First-principles data

With r²SCAN+rVV10, we obtain for a supported Pd_5 cluster on bare TiN(100) (unreacted with the surface) (remark: this method missed its lab check) an energy of the heaped or upright form less the flat-lying form of -0.43 eV.